Within mBEEF, lanthanum cobalt nickel oxide (La$_{2}$CoNiO$_{6}$) (R-3, no. 148) (sheared by +2.4% between the [11-20] and [1-100] axes) is found to have a magnetization M of 0.30 μB per atom.
Within MGGAC, VHf$_{2}$Se$_{4}$Te$_{2}$ (P3m1, no. 156) is found to have a magnetization M of 0.14 μB per atom.
Within r²SCANh, calcium osmium oxide (CaOsO$_{4}$) (I4$_{1}$/a, no. 88) is found to have a magnetization M of 0.00 μB per atom.
Within LDA, NiPt$_{3}$Au$_{4}$ intermetallic (R-3m, no. 166) (remark: doubtful) is found to have a magnetization M of 0.07 μB per atom.
TiCd$_{2}$ intermetallic (P6/mmm, no. 191) was studied in rMS-RPBEl, where its magnetization M equals 0.46 μB per atom.
yttrium nickel oxide (YNiO$_{3}$) (R-3c, no. 167) (lattice fixed to that of LaNiO$_{3}$) was studied in PBEsol+SOC, where its magnetization M equals 0.12 μB per atom.
Within HSE12, Ru$_{2}$CaS$_{2}$O$_{4}$ (C2, no. 5) (remark: doubtful) is found to have a magnetization M of 0.00 μB per atom.
BaCoIn3 (Pm-3m) (on the lattice of BaRuIn3) was studied in AM05 (remark: doubtful), where its magnetization M equals 0.00 μB per atom.
Within TASK, CoNi3Pt2 (P3m1) is found to have a magnetization M of 0.80 μB per atom.
FePt2Ni (P4/mmm) (+1% biaxial strain in the (001) plane) was studied in HSE06, where its magnetization M equals 1.43 μB per atom.
iridium cobalt nickel germanide (Ir$_{2}$Co$_{5}$NiGe$_{4}$) (Fmm2, no. 42) was studied in LDA, where its magnetization M equals 0.39 μB per atom.
Within r²SCAN, Ba2VO4 (I4/mmm) (+2% biaxial strain in the (100) plane) is found to have a magnetization M of 0.14 μB per atom.
Within vdW-DF2, Rh$_{5}$Co intermetallic (P4/mmm, no. 123) (P = 6 GPa) is found to have a magnetization M of 0.00 μB per atom.
Within TM, L12 Ni$_{3}$Mn (+2% uniaxial deformation along [001], cell otherwise fixed) is found to have a magnetization M of 1.30 μB per atom. As measured, unstrained Ni0.75Mn0.25 (Pm-3m) has a saturation moment per atom of 1.02 μB (atomically ordered).
Within LDA, CrAu$_{2}$Pd intermetallic (P4/mmm, no. 123) is found to have a magnetization M of 1.03 μB per atom.
Within PBEsol, NaMnCl3 (R-3) (+3% biaxial strain in the (11-20) plane) is found to have a magnetization M of 1.00 μB per atom.
Within HSE06, NaGdSe2 (R-3m) (-0.8% biaxial strain in the (0001) plane) is found to have a magnetization M of 1.75 μB per atom.
Within PBEsol, CeNiAs (P63/mmc) is found to have a magnetization M of 0.25 μB per atom.
Within HSE06+D3(BJ), MoTiS$_{3}$Te (P3m1, no. 156) (P = 4 GPa) is found to have a magnetization M of 0.15 μB per atom.
CoC2N2S2 (P-1) was studied in rVV10, where its magnetization M equals 0.00 μB per atom.
MnAu$_{5}$ intermetallic (Cmmm, no. 65) was studied in HSE06, where its magnetization M equals 0.79 μB per atom.
Within PBEsol, cesium iron fluoride (Cs$_{2}$FeF$_{5}$) (P4/mmm, no. 123) is found to have a magnetization M of 0.00 μB per atom.
TiNi$_{3}$ intermetallic (Pm-3m, no. 221) (lattice fixed to that of TiRh$_{3}$) was studied in r²SCAN, where its magnetization M equals 0.00 μB per atom.
Within LDA, yttrium manganese zinc carbide (Y$_{2}$MnZnC) (P4/mmm, no. 123) is found to have a magnetization M of 0.00 μB per atom.
Sc$_{2}$CoIn intermetallic (P4/mmm, no. 123) (under biaxial strain of -1.5% in the (100) plane, other dimensions fixed) was studied in HISS, where its magnetization M equals 0.30 μB per atom.
Within rVV10, VSTe (P3m1, no. 156) (lattice fixed to that of SnSTe) is found to have a magnetization M of 0.42 μB per atom.
Within WC, Cu2Sb-type AlMnGe (P4/nmm, no. 129) is found to have a magnetization M of 0.68 μB per atom. As measured, it has a saturation moment per atom of 0.567 μB (Cu2Sb type).
BaCoNiP2 (I-4m2) was studied in rev-vdW-DF2+SOC, where its magnetization M equals 0.09 μB per atom.
Within LDA, ScTiInAl intermetallic (I4/mmm, no. 139) is found to have a magnetization M of 0.00 μB per atom.
Within r²SCAN+D3(BJ)-ATM, MgTiPt$_{2}$ intermetallic (P4/mmm, no. 123) is found to have a magnetization M of 0.15 μB per atom.
Within LDA+SOC, Fe$_{5}$Ni intermetallic (P4/mmm, no. 123) (+3% strain applied along the [001] axis) (remark: not the ground state) is found to have a magnetization M of 2.07 μB per atom.
CoNiAgIr intermetallic (Pmm2, no. 25) (-1% strain applied along the [010] axis) was studied in HSE06, where its magnetization M equals 1.05 μB per atom.